When an adatom of Ge on free-standing monolayer 2H-MoTe2 is calculated with hybrid DFT (HSE06) (remark: such sites, shapes and spins missed their lab check), the nearest-neighbor distance of the Ge atom (to Te) in the -1 charge state is 2.64 Å, the perpendicular height of the Ge atom above the sheet's outermost atomic plane for q = -1 is 2.48 Å and the Ge Bader charge, charge state -1 is -0.01 e.